Computed values

## low-density amorphous structure of InGaZnO4 at 4.75 grams per cubic centimetre, Zn atom (bonded to 4 O; 2.78 Å from the defect) at an O vacancy (charge 0; the missing O was bonded to 1 Ga and 2 Zn; nearest metals Ga at 1.5 Å, Zn at 1.7 Å, Zn at 2.8 Å, In at 3.1 Å and Ga at 3.6 Å)
LAK on r²SCAN geometries results
remark: such values missed their lab check; a learned potential made the glass
⁶⁷Zn quadrupolar coupling constant C_Q: 27.3 MHz